Calculated properties

formula & symmetry & system & method & remark & result \\
\hline
InAsSe$_{3}$ & C2/m & point defect Mg$_{\mathrm{In}}$ & r2SCAN+rVV10 with HSE06 band edges & further charges may be stable & transition level above valence band (0/-1) 0.30 eV; transition level below conduction band (0/-1) 0.58 eV \\
strontium pyrotantalate & Cmcm & point defect V$_{\mathrm{O}}$, Wyck. 8f, x/a = 0, y/b = 0.21, z/c = 0.01 & DD-RSH-CAM & further charges may be stable; The perfect crystal gains by a distortion that a defect or a carrier set off in another calculation, so it is probably unstable at 0 K, and these numbers are for the undistorted form & transition level above valence band (+2/+1) 4.97 eV; transition level below conduction band (+2/+1) 0.80 eV \\
Ba$_{4}$TiSb$_{4}$ & P4$_{2}$/nmc & point defect Te$_{\mathrm{Sb}}$ & r2SCAN+rVV10 with HSE06 band edges & - & transition level above valence band (+1/0) 0.82 eV; transition level below conduction band (+1/0) 0.26 eV \\
chalcopyrite copper gallium ditelluride & - & point defect F$_{\mathrm{Te}}$ & HSE06 & - & transition level above valence band (+1/-1) 0.70 eV; transition level below conduction band (+1/-1) 0.69 eV \\
Sr7GeN6 & Pbcn & Al on Ge's site & r2SCAN with HSE06 band edges & - & transition level above valence band (0/-1) 0.61 eV; transition level below conduction band (0/-1) 1.54 eV \\
antimonous sulfate & P2$_{1}$/c & point defect F$_{\mathrm{O}}$, Wyckoff 4e, x = 0.09, y = 0.55, z = 0.24 & HSE06 & - & transition level above valence band (+1/-1) 2.82 eV; transition level below conduction band (+1/-1) 2.76 eV \\
NdPS & Pnma & point defect Br$_{\mathrm{S}}$, Wyckoff site 4c, atomic coordinates 0.48, 0.25, 0.69 & r2SCAN with HSE06 band edges & 4f levels left out & transition level above valence band (+1/0) 0.75 eV; transition level below conduction band (+1/0) 0.02 eV \\
Ba$_{2}$PtZrO$_{6}$ & Fm$\bar{3}$m & point defect V$_{\mathrm{Ba}}$ & DD-RSH-CAM & further charges may be stable & transition level above valence band (-1/-2) 0.78 eV; transition level below conduction band (-1/-2) 3.52 eV \\
Ga$_{3}$AlO$_{6}$ & R$\bar{3}$ & point defect V$_{\mathrm{O}}$, Wyck. 18f, x/a = 0.01, y/b = 0.7, z/c = 0.12 & DD-RSH-CAM & further charges may be stable & transition level above valence band (+2/0) 4.45 eV; transition level below conduction band (+2/0) 2.31 eV \\
WMoSe$_{4}$ & P$\bar{6}$m2 & point defect H$_{\mathrm{i}}$ & HSE06 & - & transition level above valence band (+1/0) 1.25 eV; transition level below conduction band (+1/0) 0.17 eV \\
kawazulite (Bi$_{2}$Te$_{2}$Se) & - & point defect H$_{\mathrm{i}}$ & r2SCAN+rVV10 with HSE06 band edges & - & transition level above valence band (+1/0) 0.70 eV; transition level below conduction band (+1/0) 0.00 eV \\
CaTi$_{2}$O$_{5}$ & Pbam & point defect Li$_{\mathrm{Ca}}$ & r2SCAN with HSE06 band edges & further charges may be stable & transition level above valence band (+3/0) 0.82 eV; transition level below conduction band (+3/0) 3.47 eV; transition level above valence band (0/-1) 1.09 eV; transition level below conduction band (0/-1) 3.20 eV \\
silicon(IV) selenide & I$\bar{4}$2d & point defect Ni$_{\mathrm{Si}}$ & HSE06 & - & transition level above valence band (+1/0) 0.02 eV; transition level below conduction band (+1/0) 3.25 eV; transition level above valence band (0/-1) 0.75 eV; transition level below conduction band (0/-1) 2.52 eV; transition level above valence band (-1/-2) 1.61 eV; transition level below conduction band (-1/-2) 1.67 eV \\
Sr3ScP3 & P21/c & Sr on Sc's site & DD-RSH-CAM & - & transition level above valence band (+3/-1) 0.82 eV; transition level below conduction band (+3/-1) 1.86 eV \\
Cu$_{2}$HfTe$_{2}$Se & C2/m & point defect Fe$_{\mathrm{Hf}}$ & DD-RSH-CAM & further charges may be stable & transition level above valence band (-1/-2) 0.17 eV; transition level below conduction band (-1/-2) 0.82 eV \\
MgCdSe2 & R3m & Li on Cd's site & r2SCAN+rVV10 with HSE06 band edges & further charges may be stable & transition level above valence band (0/-1) 0.48 eV; transition level below conduction band (0/-1) 1.83 eV \\